{"formula": "HNb4O5Rb", "sg": "P4/mmm", "xc": "r2SCAN, from the Fermi surface", "mean free-carrier plasma frequency ωpl [eV]": 2.64}
{"formula": "Al4As4CdS", "sg": "Cm", "case": "(11-4) slab", "xc": "DFT-r2SCAN", "surface energy [J/m^2]": 0.7}